## antipolar orthorhombic (Pbca) HfO2 with Y on 12.5% of the cation sites and compensating vacancies on 3.12% of the O sites, with the dopants filling adjacent cation planes in turn, normal to the polar phase's a axis, Hf₂₈Y₄O₆₂ supercell, zero stress
HSE06 on r2SCAN+rVV10 geometries results
remark: not checked against measurements
HOMO energy relative to the polar Pca2_1 phase, anion-aligned: -0.08 eV
conduction band minimum relative to that of the polar Pca21 phase (aligned at the anions): -0.09 eV

## Hf₀.₅Zr₀.₅O₂:Co (3.12 cat%) in the monoclinic P21/c phase with compensating V_O on 1.56% of sites, fully relaxed Zr₁₆Hf₁₅CoO₆₃ supercell, one special quasi-random structure
HSE06 on r2SCAN+rVV10 geometries results
remark: not checked against measurements
HOMO energy relative to the polar Pca2_1 phase, anion-aligned: 0.03 eV
conduction band minimum relative to that of the polar Pca21 phase (aligned at the anions): 0.17 eV

## P42/nmc-phase HfO₂ whose cation sites are 6.25% Sc and whose anion sites are 3.12% F, fully relaxed Hf₃₀Sc₂O₆₂F₂ supercell, one special quasi-random structure
HSE06 on r2SCAN+rVV10 geometries results
remark: not checked against measurements
HOMO energy relative to the polar Pca2_1 phase, anion-aligned: -0.14 eV
conduction band minimum relative to that of the polar Pca21 phase (aligned at the anions): 0.13 eV

## dual cation-doped m-Hf₀.₅Zr₀.₅O₂ (P21/c) with Y on 6.25% and Gd on 6.25% of cation sites and charge-compensating vacancies on 3.12% of O sites, fully relaxed Hf₁₄Zr₁₄Y₂Gd₂O₆₂ supercell, one special quasi-random structure
HSE06 on r2SCAN+rVV10 geometries results
remark: not checked against measurements; 4f levels left out
HOMO energy relative to the polar Pca2_1 phase, anion-aligned: -0.02 eV
conduction band minimum relative to that of the polar Pca21 phase (aligned at the anions): -0.09 eV

## monoclinic P21/c Hf₀.₅Zr₀.₅O₂ co-doped with La (6.25%) and Ta (6.25%) on the cation sublattice, fully relaxed Hf₁₄Zr₁₄La₂Ta₂O₆₄ supercell, one special quasi-random structure
HSE06 on r2SCAN+rVV10 geometries results
remark: not checked against measurements
HOMO energy relative to the polar Pca2_1 phase, anion-aligned: 0.00 eV
conduction band minimum relative to that of the polar Pca21 phase (aligned at the anions): -0.13 eV

## Ce:HfO₂ in the non-polar Pbcn phase, 12.5% Ce on cation sites, fully relaxed Hf₂₈Ce₄O₆₄ supercell, one special quasi-random structure
HSE06 on r2SCAN+rVV10 geometries results
remark: not checked against measurements
HOMO energy relative to the polar Pca2_1 phase, anion-aligned: -0.31 eV
conduction band minimum relative to that of the polar Pca21 phase (aligned at the anions): -0.19 eV

## antipolar orthorhombic (Pbca) ZrO2 with Zn on 3.12% of the cation sites and compensating vacancies on 1.56% of the O sites, stress-free, one quasi-random Zr31ZnO63 cell
HSE06 on r2SCAN+rVV10 geometries results
remark: not checked against measurements
HOMO energy relative to the polar Pca2_1 phase, anion-aligned: -0.11 eV
conduction band minimum relative to that of the polar Pca21 phase (aligned at the anions): -0.04 eV

## scandium-doped monoclinic HfO₂, S.G. P21/c, 6.25% cation-site doping, O-site vacancies 1.56% compensating and 1.56% uncompensated, fully relaxed Hf₃₀Sc₂O₆₂ supercell, one special quasi-random structure
HSE06 on r2SCAN+rVV10 geometries results
remark: not checked against measurements
HOMO energy relative to the polar Pca2_1 phase, anion-aligned: -0.20 eV
conduction band minimum relative to that of the polar Pca21 phase (aligned at the anions): -0.02 eV